Calculated properties

When BaSc2S4 (space group Cmcm) (at 300 K) is calculated with DFT (r2SCAN), the median phonon mean free path for heat conduction is 18 nm, the median group speed of heat-conducting phonon modes is 2.6 km/s and the median heat-carrier lifetime is 7.1 ps.
When tetragonal AlCuGeS4 (space group I-4) (at 600 K) is calculated with DFT (r2SCAN), the median phonon mean free path for heat conduction is 62 nm, the median group speed of heat-conducting phonon modes is 2.9 km/s and the median heat-carrier lifetime is 19 ps.
When monoclinic ordered FeSe0.5S1.5 (space group Pm) (at 600 K) is calculated with DFT (r2SCAN), the median phonon mean free path for heat conduction is 23 nm, the median group speed of heat-conducting phonon modes is 3.8 km/s and the median heat-carrier lifetime is 5.9 ps.
We ran r2SCAN+U on trigonal GeNiO6Te (space group P-31c) (at 600 K) and found that its median phonon mean free path for heat conduction is 24 nm, its median group speed of heat-conducting phonon modes is 3.5 km/s and its median heat-carrier lifetime is 6.0 ps.